Task: estimate the DD-RSH-CAM result for a K substitutional on Si (KSi) in beta-silicon nitride (remark: a further charge may be stable).
Answer: max. stable charge state q 1 e

Q: What does r2SCAN give for an In atom (bonded to 6 O; 3.57 Å from the defect) at an O vacancy holding one H (charge +1; as H on metal; the missing O was bonded to 3 In and 1 Zn; nearest metals Zn at 2.0 Å, In at 2.3 Å, In at 2.4 Å, In at 2.8 Å and In at 2.8 Å) in amorphous In-Ga-Zn oxide (In:Ga:Zn = 5:1:6) (remark: such values missed their lab check, which had only other elements; a learned potential made the glass)?
A: The ¹¹⁵In nuclear quadrupole coupling constant (C_Q) is 218 MHz and the η_Q is 0.14.

Q: What does PBE0-D3(BJ)//ωB97X-D3(BJ) give for gaseous SeCl(OtBu) (name: (tert-butoxo)chloroselenium) (remark: not checked against measurements; the ion is at best metastable)?
A: The AIE is 8.25 eV.

Q: What does HSE06 on r2SCAN geometries give for an O atom (bonded to 2 In and 1 Ga; 2.55 Å from the defect) at an O vacancy holding one H (charge +1; as H on metal; the missing O was bonded to 1 In and 2 Ga; nearest metals Ga at 1.7 Å, In at 2.1 Å, Ga at 2.3 Å, Ga at 3.2 Å and Ga at 3.4 Å) in amorphous In-Ga mixed oxide with a molar In-to-Ga ratio of 1:5 (remark: such values missed their lab check; a learned potential made the glass)?
A: The ¹⁷O QCC (C_Q) is 3.97 MHz.

Q: What does spin-polarized r2SCAN+rVV10 on geometries relaxed without spin give for a short-circuited TiN(111)/Hf0.5Zr0.5O2(001)/TiN(111) capacitor with a polar Pca2_1 film and Ti-terminated electrodes (8 cation planes thick, ordered alloy, rock-salt TiN strained to fit the film, abrupt single-domain model, polarization counted from cubic fluorite, with 1/2 O removed and 1/2 N added for each outermost cation at its top interface, polarized away from the top interface) (remark: not checked against measurements; the film became distorted at an interface; the reference film became distorted at an interface; includes any change in the interface's reconstruction)?
A: The energy change from the stoichiometric interface (relative to O2 and N2 at 0 K, uncorrected) is 2.01 eV per O replaced.

Q: What does HSE06-D3(BJ)//r2SCAN+rVV10 give for the reaction Ni(THF)2* + 2 Cl* → NiCl2(THF)2(g) at the added Ni atom (originally bonded to 4 Cl) on NiCl2(10-14) with a single NiCl2 unit added (lateral cell area of 1.44 nm²) (remark: not checked against measurements)?
A: The desorption energy of the volatile etch product is 1.97 eV.

Q: What does r2SCAN give for interstitial H in amorphous In-Sn-Zn oxide (In:Sn:Zn = 4:1:1) (charge -1, with H bonded to Sn at 1.73 Å, Zn at 1.73 Å, and 2.26 Å from the nearest O) (remark: a learned potential made the glass; this method's wavenumbers just missed their lab check)?
A: The ω_max of H (harmonic) is 1919 cm⁻¹ and the net Bader charge of H is -0.38 e.

Q: What does r2SCAN give for a free-standing 1.32 nm diameter [100] nanowire of ZrSi2 (zirconium disilicide) in Cmcm (30 atoms/cell, cell formula Zr10Si20) (remark: not checked against measurements; partly reconstructed from the ideal cut)?
A: The energy ΔE above the bulk crystalline phase (T = 0 K) is 0.553 eV atom⁻¹ and the (E − E_bulk)/A at 0 K (A the nominal surface area) is 1.74 J/m^2.

Task: estimate the PBEsol on r2SCAN geometries result for Ca on Ta's site in TaC in Fm-3m (rich limits set by the pure elements or spontaneous vacancies, ignoring other compounds) (remark: not checked against measurements).
Answer: solution energy of Ca under Ta-rich conditions, relative to bulk Ca 0.93 eV and solution energy of Ca under C-rich conditions, relative to bulk Ca 0.50 eV

Task: estimate the optB88-vdW//rev-vdW-DF2 result for the surface step Rh(acac)(CO)2* → Rh(acac)(CO)* + CO* on H-precovered Rh(211) (11.2 H/nm²) (1.78 nm² cell, acac: acetylacetonate) (remark: the same calculation in rev-vdW-DF2 missed its lab check on clean surfaces' barriers).
Answer: activation energy from the adsorbed reactant 0.12 eV, TS energy vs. gas-phase reactant -2.74 eV and TS energy shift, covered minus clean surface, gas-referenced 1.23 eV

Q: What does HSE06 give for Mn on Ga's site next to P on N's site in wurtzite GaN in P63mc (charge +1, spin 3/2, about Cs symmetry, nucleus: P with 1 Mn at 2.21 Å and 3 Ga at 2.25 to 2.26 Å, part of the defect, 2.21 Å from the atom with the most spin) (remark: the isotropic part lacks core polarization)?
A: The smallest-magnitude principal value of the ³¹P hyperfine tensor is -27.4 MHz, the intermediate-magnitude principal value of the ³¹P hyperfine tensor is -32.5 MHz and the strongest principal phosphorus-31 hyperfine coupling is -102 MHz.

Task: estimate the ωB97M-V/SMD//B3LYP-D4 result for Si–C scission (cluster: Si(OH)3-CH3, model for: low-k SiCOH, etchant: aq. F⁻) (explicit solvation by 2 further H2O, 1 mol dm⁻³ etchant, by an associative mechanism) (remark: this method missed its lab check).
Answer: G(reactant complex) − G(separated reactants) at 25 °C 0.4 kJ/mol, G(TS1) − G(separated reactants) for Si–F formation at 25 °C 42.9 kJ/mol, Gibbs energy of the addition intermediate at 25 °C measured from the isolated reactants 29.6 kJ/mol, free energy of the second transition state (Si–C bond breaking and hydrogen transfer) relative to the isolated reactants at 25 °C 144.7 kJ/mol and free energy of the product complex with respect to the isolated reactants at 25 °C -66.4 kJ/mol

Task: estimate the harmonic transition-state theory on rev-vdW-DF2 result for the reaction Mo(CH2CHCH2)Cp(CO)2* → Mo(cyclo[CCHCHCHCH])(CH2CHCH2)(CO)2* + H* on Mo(321) precovered with 10.8 NH per nm² (simulation cell of 1.67 nm² in the surface plane) (remark: this method missed its lab check on clean surfaces' barriers; the barrier may be far too high, as the top wasn't joined to the reactant; any barrier to entering the layer is left out; no saddle, as the path falls straight to the products; may be too fast, as any rise to the separated fragments isn't counted).
Answer: common logarithm of the reaction probability per surface collision from the gas phase at 300 °C, layer blocking not included -5.6

Task: estimate the r2SCAN + T-matrix and Boltzmann transport result for the As interstitial (As(i)) in rock-salt magnesia (defect charge -1, concentration 1e20 cm⁻³, carrier-phonon scattering not included) (remark: this method missed its lab check on dopants that give free carriers; the defect's scattering is probably a little low).
Answer: lattice thermal conductivity at 300 K with defect scattering from force-constant changes only (defect mass neglected) 28.7 W m⁻¹ K⁻¹

Q: What does ωB97M-V//ωB97X-D3(BJ) give for the gas-phase protolysis NbH3Cp2 + HI → NbH2Cp2I + H2 (remark: this method missed its lab check on transition metals' reaction enthalpies)?
A: The reaction enthalpy ΔH_r (298 K) is -89.9 kJ/mol, the ΔG_rxn (100 °C, 1 bar) is -77.3 kJ/mol, the ΔG_rxn (200 °C, 1 bar) is -73.8 kJ/mol, the ΔG_rxn (300 °C, 1 bar) is -70.4 kJ/mol and the ΔG_rxn (400 °C, 1 bar) is -67.0 kJ/mol.

Q: What does ωB97M-V/C-PCM//B3LYP-D4 give for Si-C bond cleavage of the SiF3-CH2NH2 cluster by F⁻ in aqueous solution (pristine or plasma-exposed low-k film model) (explicit solvation by 3 further H2O, 1 mol dm⁻³ etchant, by an associative mechanism) (remark: this method missed its lab check)?
A: The largest free energy barrier at 25 °C measured from the reactants or any preceding minimum is 107.4 kJ/mol and the common logarithm of the transition-state theory (TST) rate per bond per second in 1 molar etchant at 25 °C is -6.0.

Q: What does r2SCAN ΔSCF on r2SCAN+rVV10 geometries give for an Al atom (bonded to O and 2 C, and to O of the surface) of intact adsorbed AlMe2(OiPr) on hydroxylated monoclinic ZrO2(-111) surface (4.5 bridging OH/nm²) (areal coverage of 0.75 per square nanometer) (remark: its lab check passed, but had no case like this; its calibration, in a metal, may not carry over; a bond of the surface opens)?
A: The E_B(Al 2p3/2) (adsorbate-free surface E_vac = 0, calibrated to one experimental line) is 77.85 eV.

Task: estimate the HSE06 result for a Hg substitutional on Ga (HgGa) in zinc-blende gallium(III) phosphide in F-43m (spin-polarized, total moment 1 μB at charge state 0 and 0 μB at charge state -1) (remark: depends on the cell's size).
Answer: acceptor level (0/-1) above E_v 0.18 eV and acceptor level (0/-1) below E_c 2.08 eV

Task: estimate the r2SCAN result for an O atom (bonded to 4 Zn; 3.86 Å from the defect) at an O vacancy holding one H (charge -1; as H on metal; the missing O was bonded to 1 In and 3 Zn; nearest metals Zn at 1.3 Å, In at 2.0 Å, Zn at 2.1 Å, Zn at 2.3 Å and Zn at 3.1 Å) in amorphous In-Zn mixed oxide with a molar In-to-Zn ratio of 1:3 (remark: such values missed their lab check; a learned potential made the glass; it may ionize in a larger cell; metals trap two of the electrons, and in HSE06 such forms are almost never as stable as charge +1).
Answer: ¹⁷O QCC (C_Q) 2.22 MHz and η_Q 0.14

Task: estimate the DD-PBE0 on HSE06 geometries result for the complex formed by an In substitutional on Sn and a F substitutional on O (InSn–FO) in rutile stannic oxide (charge +1, spin 1/2, about Cs symmetry, nucleus: Sn with 6 O at 2.05 to 2.08 Å, 4.87 Å from the atom with the most spin, mean of 2 alike) (remark: the isotropic part lacks core polarization).
Answer: ¹¹⁹Sn isotropic hyperfine parameter 13.7 MHz and anisotropic ¹¹⁹Sn hyperfine coupling constant b (A∥ = a + 2b) -0.80 MHz

Task: estimate the r2SCAN ΔSCF on HSE06 geometries result for a Ga atom (bonded to 4 O at 1.84 to 1.97 Å; 2.0 Å from the defect's centre; 2.4 Å into the amorphous InGaZnO4 from the interface) at an O vacancy (charge +2; 2.2 Å into the amorphous InGaZnO4 from the interface) in a stack of amorphous SiO2 on amorphous InGaZnO4 (remark: atoms' shifts narrowly missed their lab check; one small model of the interface; includes a wider rearrangement of the stack; an unsure alignment; the defect has rebonded away from its first site).
Answer: Ga 2p core-level shift relative to the same atom in the defect-free structure 0.29 eV

Q: What does PBEsol (partly with r2SCAN force constants) + T-matrix and Boltzmann transport give for a Co substitutional on Al (CoAl) in wurtzite aluminum nitride (defect charge +1, spin moment 5 μ_B, concentration 1·10²⁰ cm⁻³, neglecting scattering by free electrons and holes) (remark: the same calculation in r2SCAN missed its lab check on dopants that give free carriers; the defect's scattering is probably a little low; leaves out scattering by the defect's spin or reorientation)?
A: The lattice thermal conductivity perpendicular to the c axis at 300 K is 171 W m⁻¹ K⁻¹ and the lattice thermal conductivity along the c axis at 300 K is 164 W m⁻¹ K⁻¹.

Task: estimate the DD-r2SCAN result for a S substitutional on O (SO) in quartz-type germania (overall spin moment 0 μB when the defect charge is +2, 1 μB when it is +1, metastable arrangement when it is +2) (remark: the same atoms are lower as another defect; a lower electronic state was found; such values missed their lab check).
Answer: vertical luminescence energy for conduction-band electron capture, initial defect charge +2 2.31 eV and vertical photoionisation energy for hole release from charge state +2 5.52 eV

Task: estimate the transition-state theory on PBEsol with r2SCAN+rVV10's prefactor result for an isolated W adatom on Ta(110) whose top layer contains Ir at a fraction of 1/4 (remark: not checked against measurements; the added element's arrangement is assumed; the prefactor is assumed, and may be tenfold off).
Answer: exchange rate per path with a surface atom at 25 °C 6.1e-10 s⁻¹, exchange rate per path with a surface atom at 100 °C 1.5e-05 s⁻¹, exchange rate per path with a surface atom at 250 °C 1.5 s⁻¹ and exchange rate per path with a surface atom at 400 °C 900 s⁻¹